First-principles data

## a free-standing (010) film of 2 cation layers cut from polar orthorhombic (Pca21) Hf0.5Zr0.5O2, polar axis c, Hf and Zr in alternate planes, with 2 × (O replaced by 2 F) on each face per 27 Å² cell
HSE06 on r²SCAN+rVV10 geometries results
remark: not checked against measurements; it may have no barrier to the lower form; only metastable
specific surface energy (mean of both faces, relative to the crystal and free HF and H2O at 0 K): -0.9 J/m2
energy above the monoclinic bulk (space group P21/c), with HF and H2O referenced to the free molecules at 0 K: -673.2 meV per cation
size of the vacuum-level shift from one face to the other: 0.00 eV

## amorphous Ga2O3, H atom (neighbours Ga at 1.77 Å (which has 4 O); nearest O at 1.86 and 2.54 Å) at interstitial H (charge 0; as H on metal; nearest metals Ga at 1.8 Å, Ga at 2.3 Å, Ga at 2.7 Å, Ga at 3.0 Å and Ga at 3.0 Å)
HSE06 on r²SCAN geometries results
remark: a learned potential made the glass; this form is never the stable one in HSE06
A_iso(¹H): 887 MHz
¹H hyperfine coupling tensor principal component (smallest in magnitude): 879 MHz
¹H A-tensor principal value (middle by absolute value): 887 MHz
¹H hyperfine coupling tensor principal component (largest in magnitude): 895 MHz

## clean Ir(111) surface, C atom (bonded to 3 H and C; C-C 1.53 Å) of intact adsorbed AlEt3, adsorbate coverage of 0.98 per nm²
PBEsol ΔSCF on r²SCAN+rVV10 geometries results
remark: its lab check passed, but had no case like this; partly dissociated, with a bond stretched by over 18%
C 1s core-electron binding energy (CEBE) from E_F on a scale anchored to one measured line: 284.06 eV

## Si(111):H (1 H per topmost Si), ordered monolayer of the alkene C20H40 (Si-H* + R-CH=CH2 → Si-CH2CH2R*, R = octadecyl), 3.91 molecules/nm², 2 per cell
BEEF-vdW on rev-vdW-DF2 geometries results
remark: not checked against measurements
grafting energy per molecule from the vapour onto the ungrafted surface (favourable when negative): -2.05 eV

## monoclinic (P21/c) ZrO2 with Sr on 3.12% of the cation sites and compensating vacancies on 1.56% of the O sites, clamped to the polar phase's (111) plane at +3% biaxial strain, in its own lowest orientation, one quasi-random Zr31SrO63 cell
HSE06 on r²SCAN+rVV10 geometries results
remark: not checked against measurements
HOMO offset relative to the polar Pca2_1 film, with levels aligned at the anions: -0.11 eV
E_CBM − E_CBM(polar Pca21 film), aligned at the anions: -0.10 eV

## isolated Fe⁰–Fe⁰ atom pair, collision treated classically, repulsive wall only, lowest state found, as a function of relative translational energy
scalar-relativistic PBE0 results
remark: not checked against measurements
cross section for momentum transfer at an energy of 100 eV: 2.89 Å²
cross section for momentum transfer at an energy of 300 eV: 1.84 Å²
cross section for momentum transfer at an energy of 1000 eV: 1.01 Å²
cross section for momentum transfer at an energy of 3000 eV: 0.540 Å²

## dissociation of adsorbed CHOH into adsorbed CH and OH on the Al-terminated Al3Ta(110) surface
rev-vdW-DF2 results
remark: this method missed its lab check
activation barrier relative to the adsorbed reactant: 0.05 eV

## B20 CoSi in P213, C on Si's site
PBEsol results
remark: not checked against measurements
change in defect formation energy at -1.5% volumetric strain under hydrostatic deformation: -88 meV
change in defect formation energy at +1.5% volumetric strain under hydrostatic deformation: 71 meV
E_f(ε) − E_f(0) for biaxial strain ε = -2% in the (001) plane: -216 meV
E_f(ε) − E_f(0) for biaxial strain ε = +2% in the (001) plane: 55 meV
strain-induced shift in formation energy, uniaxial stress along [100], ε = -1%: -32 meV
strain-induced shift in formation energy, uniaxial stress along [100], ε = +1%: 16 meV

## polar orthorhombic (Pca21) ZrO2 with Ca on 3.12% of the cation sites and Mo on 3.12% of the cation sites, stress-free, one quasi-random Zr30CaMoO64 cell, lowest unconstrained path found for polarization reversal in 32 formula units
r²SCAN+rVV10 results
transition-state cell volume normalized per cation site: 34.25 Å^3
calculated band gap (at the transition state): 2.6 eV

## (101) surface of α-cristobalite SiO2 with a single-silanol density of 4.9 nm⁻², O atom (in a molecule with no bond to the surface; bonded to C; accepting 2 H bonds from O) of intact adsorbed EtCOOH, adsorbate coverage of 0.61 per nm²
HSE06 ΔSCF on r²SCAN+rVV10 geometries results
remark: its lab check passed, but had no case like this
O 1s core-level binding energy (CLBE, from the surface's pre-adsorption vacuum level, aligned to one measured peak): 537.97 eV
E_B(O 1s) − E_B(substrate O 1s): 0.02 eV

## gaseous SiH2Br2, name: dibromosilane
ωB97M-V without VV10//ωB97X-D3(BJ) results
total dipole moment: 1.07 D
mean static electronic polarizability ⟨α⟩: 10.3 Å^3

## Ta in Im-3m, Cl trapped at a vacancy
r²SCAN+rVV10 on rescaled r²SCAN geometries results
remark: not checked against measurements
log₁₀ c_v for 50% Cl trapping at 100 °C (c_v in vacancies per host atom): -43.2
log₁₀ c_v for 50% Cl trapping at 400 °C (c_v in vacancies per host atom): -24.3
log₁₀ c_v for 50% Cl trapping at 800 °C (c_v in vacancies per host atom): -15.6

## gas-phase reaction AlMe2(vinyl) → AlHMe2 + C2H2
transition-state theory on ωB97M(2)//PBE0-D3(BJ) results
remark: not checked against measurements
common logarithm of the unimolecular rate coefficient in the high-pressure limit (s⁻¹), 200 °C: -9.2
common logarithm of the unimolecular rate coefficient in the high-pressure limit (s⁻¹), 300 °C: -5.2
common logarithm of the unimolecular rate coefficient in the high-pressure limit (s⁻¹), 400 °C: -2.4

## gas-phase reaction GaF2(OH) → GaF2 + OH
ωB97M(2)//PBE0-D3(BJ) results
remark: not checked against measurements
bond dissociation enthalpy (BDE) at 298 K: 416.7 kJ mol⁻¹

## bare Ge(100) p(2×2) surface with tilted dimers, Si atom (in H2ISi; bonded to 2 H and I, and to Ge of the surface) of reacted SiH2I2 (split into H2ISi (on Ge) and I (on Ge)), adsorbate coverage of 0.78 per nm²
r²SCAN ΔSCF on r²SCAN+rVV10 geometries results
remark: not checked against measurements; other products may be lower
Si 2p3/2 core-level shift excluding final-state screening (vs. Si coordinated to 2 H and 2 I in SiH2I2 gas): -0.27 eV

## amorphous HfO2, reaction Hf-O + HBr → Hf-Br + H-O of one molecule with one Hf-O bond, at one 2.12 Å bond picked as typical, with the attacked Hf bonded to 6 O, and the leaving O to 4 Hf at angles of 89°, 102° and 137° to the bond
PBE0-D3(BJ) on r²SCAN+rVV10 geometries results
remark: the same calculation in r2SCAN+rVV10 missed its lab check on reaction energies; a learned potential made the glass; other bonds change too; the search is unsure in glasses with a metal; the molecule falls apart with no barrier
net reaction energy E_rxn (reference: molecule in vacuum and empty glass matrix, negative values favorable): 2.27 eV